Simulation summary

| Compound | Space group | Method | Remark | Result |
|---|---|---|---|---|
| BaRhIn3Sn | Pmma | r2SCAN | metallic, and in good metals electrons carry most of the heat | Pugh's ratio B/G 1.95; longitudinal acoustic velocity 3.28 km s⁻¹; transverse speed of sound 1.81 km s⁻¹; average sound velocity 2.02 km s⁻¹; Debye characteristic temperature 202 K; lower limit of lattice thermal conductivity 0.44 W/mK |
| Pd5AuBi2 | Pmma | r2SCAN | - | distance between the nearest palladium and gold atoms 2.81 Å; distance between the nearest palladium and bismuth atoms 2.85 Å; minimum Pd–Pd interatomic distance 2.85 Å |
| SrCaPdAu | Amm2 | r2SCAN | - | orbital-resolved DOS at EF for Sr 4d (eV⁻¹ per Sr atom) 0.41; orbital-resolved DOS at EF for Ca 3d (eV⁻¹ per Ca atom) 0.30; orbital-resolved DOS at EF for Pd 4d (eV⁻¹ per Pd atom) 0.090; orbital-resolved DOS at EF for Au 5d (eV⁻¹ per Au atom) 0.032 |
| L12 GaPu₃ | - | r2SCAN | - | μ0M 2.08 T; spin polarization at the Fermi level 23 % |